Calculated properties

Calculations on the reaction CH3NH2* → CH3* + NH2* on Cu(111) with harmonic transition-state theory on rev-vdW-DF2 (remark: this method missed its lab check on barriers) yield a log10 of the forward rate coefficient in s⁻¹ at 200 °C of -9.4, a log10 of the forward rate coefficient in s⁻¹ at 300 °C of -5.4, a log10 of the forward rate coefficient in s⁻¹ at 400 °C of -2.5, a log10 of the reverse rate constant in s⁻¹ at 300 °C, per site at unit coverages of -0.3 and a log10 of the reaction probability per gas-surface collision at 300 °C of -15.0.